1. gaseous [Zn(NCO)2]2: PBE0-D3(BJ) shortest Zn-N distance (centre to ligand) 1.802 Å, longest Zn-N distance (centre to ligand) 1.983 Å, intrinsic atomic orbital charge on the central Zn 1.49 e, Bader charge on the central Zn 1.28 e, distance between the two central atoms 2.891 Å